RPBE gives the (101̄0) facet of Cu₃Sn (space group No. 194) an adsorption energy of O by RPBE of 1.14 eV, an adsorption energy of OOH by RPBE of 3.63 eV and an adsorption energy of O less that of OOH by RPBE of -2.49 eV.

RPBE gives the (0001) facet of Pr₄Ni₂₅ (space group No. 194) an adsorption energy of O by RPBE of 0.25 eV, an adsorption energy of C by RPBE of 2.00 eV and an adsorption energy of C less that of O by RPBE of 1.75 eV.

RPBE predicts that the (110) facet of CsRh₃O₆ (space group No. 81) has an adsorption energy of O by RPBE of 1.95 eV.

RPBE predicts that the (110) facet of MnPtSb (space group No. 216) (slab: large) has an adsorption energy of O by RPBE of 0.34 eV.